Simulation summary

crystal & symmetry & case & method & WF [eV] \\
\hline
ScCu2 & I4/mmm & (110) surface & DFT-r2SCAN & 3.94 \\
niobium platinum silicide NbPtSi & Pnma & (0 0 1) face & DFT-r2SCAN & 4.51 \\
(2 2 1) intermetallic Fe₃Ir₅ surface & Cmmm & - & DFT-r2SCAN & 5.10 \\
(2 1 1) intermetallic FeZn₇ surface & Fm3̄m & - & DFT-r2SCAN & 4.28 \\
(101̄0) V₅Ge₃C surface & P6₃/mcm & - & DFT-r2SCAN & 4.78 \\
(213̄1) intermetallic Mg₂IrCu₃ surface & R3̄m & - & DFT-r2SCAN & 3.98 \\
scandium hafnium nitride Sc₃Hf₃N₅ & C2/m & (0 1 0) face & DFT-r2SCAN & 2.43 \\
Zr5Sb3S & P63/mcm & (10-12) surface & DFT-PBEsol & 3.61 \\
(0 1 0) intermetallic Mn₂Fe₃ surface & C2/c & - & DFT-r2SCAN & 4.05 \\
(1 0 7) intermetallic Fe₃Co₄ surface & I4/mmm & - & DFT-r2SCAN & 4.90 \\
(1 0 1) intermetallic NdPdBi₂ surface & P4/nmm & - & r2SCAN+rVV10 & 4.35 \\
iron boride Fe₅B₆ & Cmmm & (1 3 1) face & DFT-r2SCAN & 4.98 \\
parkerite (Ni₃Bi₂S₂) & - & (0 0 1) face, spin polarisation off & r2SCAN+rVV10 & 4.50 \\
chromium oxide Cr₆O₁₁ & P1̄ & (1 0 3) face & DFT-r2SCAN & 5.71 \\
(112̄0) intermetallic LaNi₄Cu surface & P6̄m2 & - & DFT-r2SCAN & 3.73 \\
scandium magnesium carbide Sc₃MgC₄ & Immm & (1 1 2) face & DFT-r2SCAN & 3.41 \\